First-principles data

HSE06 gives a Mo dopant on a La site (MoLa) in T′-lanthanum cuprate (space group I4/mmm, #139) (1 out of 10) a mean density of states in a window of roughly ±0.4 eV centred on EF of 0.047 states/eV per atom, a degree of spin polarisation around EF of -92.01 % and a M_tot per cell of 2 Bohr magnetons.

r2SCAN-L predicts that Al4CoRhRu2 (11-20) (space group R3m, #160) (8.3 Å slab) has a work function Φ of 4.7 eV.

LDA gives an As dopant on a Se site (AsSe) in magnesium indium selenide (space group P-42m, #111) (1 out of 16) a M_tot per cell of 1 Bohr magnetons and a largest atomic spin magnetic moment of 0.275 Bohr magnetons.

PBEsol gives Ga substituting for Mn in MnCo2Al (space group Fm-3m) (1 in 8) a substitution energy of -0.3 eV.

HSE12 gives Ag2Ca (space group Imma, #74) a mean density of states in a window of roughly ±0.4 eV centred on EF of 0.333 states/eV per atom.

HSEsol predicts that an isolated sheet of Mo3WSe4Te4 (space group Cm, #8) (2 layers thick) (remark: doubtful) has an ionisation energy of 5.9 eV.

r2SCAN predicts that ScFe4Si2 (space group P42/mnm) has a mean density of states in a window of roughly ±0.4 eV centred on EF of 0.743 states/eV per atom, a degree of spin polarisation around EF of -15.41 % and a largest atomic spin magnetic moment of 1.923 Bohr magnetons.

HSE06 predicts that GaInAgNaTe4 (space group I-4, #82) has a calculated VBM–CBM gap of 1.0 eV.